Computed values

wurtzite GaN (P63mc), Li on Ga's site next to Zn on Ga's site, charge -1, spin 1, about Cs symmetry, nucleus: Ga with 4 N at 1.92 to 1.95 Å, 1.95 Å from the atom with the most spin by PBEsol on HSE06 geometries (remark: the isotropic part lacks core polarization) -> isotropic ⁶⁹Ga hyperfine coupling a -33.4 MHz, axial ⁶⁹Ga hyperfine coupling b (A∥ = a + 2b) 1.24 MHz